Computed values

InGa3SbAs3 (Pm) was studied in PBEsol+D3(BJ) (remark: doubtful: it includes the strain energy of another functional's geometry), where its mixing energy relative to InGa3Sb4 and InGa3As4 in the Pm structure equals 2.768 meV per atom.